Within PBEsol ΔSCF on r2SCAN+rVV10 geometries, a surface Hf atom (bonded to H and 6 O; 2.1 Å below the adsorbate-free surface's top heavy atom) beside intact adsorbed AlHMe2 on hydroxylated monoclinic HfO₂(1̄11) surface (2.3 terminal OH/nm², 2.3 bridging OH/nm²) (surface coverage 0.76 nm⁻²) (remark: its lab check passed, but had no case like this; its calibration, in a metal, may not carry over; a bond of the surface opens; less sure for a transition metal in a compound) is found to have a Hf 4f7/2 binding energy (referenced to the vacuum level of the adsorbate-free surface, calibrated to one measured line) of 20.96 eV.